According to r²SCAN+rVV10, RbRh₂Se₆V (No. 12) (remark: the magnetic order is undecided) has a magnetic moment of 0.16 μ_B/atom.
According to DFT (r2SCAN), BiMn₃Na₃P₂ (No. 12) has a magnetic moment of 0.00 μ_B/atom.